r2SCAN+rVV10 predicts that Mn2Co2Si [I41md] has a net magnetization of 0.0 Bohr magnetons per atom.

r²SCAN gives Mg3N5SnTa [C2/m, no. 12] a net magnetization of 0.0 Bohr magnetons per atom.

r2SCAN+rVV10 predicts that CsCoCl3 [P63/mmc] (remark: the magnetic order is undecided) has a net magnetization of 0.0 Bohr magnetons per atom.

r²SCAN predicts that hilgardite-1A (Ca2B5O9Cl·H2O) [P1, no. 1] has a net magnetization of 0.0 Bohr magnetons per atom.